DFT results

Pm-3m SmRh (110) on P21/c As2S3 (010) / r²SCAN+rVV10 with HSE06 band edges (remark: this method failed a lab check: a barrier's change between two metals on one substrate; 4f levels left out) / n-type Schottky barrier 1.27 eV / p-type Schottky barrier 1.43 eV
Fm-3m Co2MnSi (111)/P-6m2 InSe (0001) junction / r²SCAN+rVV10 / minimum interfacial distance 2.36 Å / interface dipole -0.934 eV
ZrGe/Ge (110) interface / r²SCAN with HSE06 band edges / n-type Schottky barrier 0.638 eV / p-type Schottky barrier 0.0147 eV
Pmn21 WTe2 (001)/Fm-3m Ag (110) junction, lattice match 2 / r²SCAN+rVV10 / work of separation W_sep 0.866 J/m2 / minimum interfacial distance 2.76 Å / ΔΦ (WTe2 relative to Ag) 0.296 eV
Tl on top of HfO2 / r²SCAN (remark: a learned potential made the glass) / metal work function after separation from the dielectric 3.49 eV / unrelaxed interfacial separation energy per unit area 0.317 J/m2
Fm-3m Co (111) on P-6m2 GaSe (0001) / r²SCAN+rVV10 with HSE06 band edges (remark: this method failed a lab check: a barrier's change between two metals on one substrate) / n-type Schottky barrier 0.516 eV / p-type Schottky barrier 1.26 eV
Pm-3m NdCd (100)/Fm-3m SnF3 (100) junction / r²SCAN+rVV10 (remark: this method failed a lab check: work of separation) / work of separation W_sep 3.92 J/m2
Cmcm CrB (111)/Pbam Ca2SnO4 (101) junction / r²SCAN+rVV10 / minimum interfacial distance 1.40 Å / interface dipole 2.72 eV
a-SiO2/a-HfO2 (oxide layer: 75% Tb + 25% Mg) / r²SCAN (remark: a learned potential made the glass) / threshold voltage shift -0.389 V / additional thickness 2.32 Å / per-cation energy referenced to the corresponding crystalline oxide -0.027 eV
orthorhombic Sc7Si2Te2 [Imm2] / r²SCAN / mean atomic volume 22.2 A^3/atom
ZrSSe/PtTeS heterobilayer / HSE06 with r²SCAN's spin-orbit shift / calculated band gap of PtTeS 1.23 eV / calculated band gap of ZrSSe 1.38 eV
Fm-3m YH2(110) on P-6m2 TaN(10-10) / r²SCAN+rVV10 / work of separation W_sep 1.91 J/m2 / minimum interfacial distance 2.35 Å / ΔΦ (YH2 relative to TaN) -3.72 eV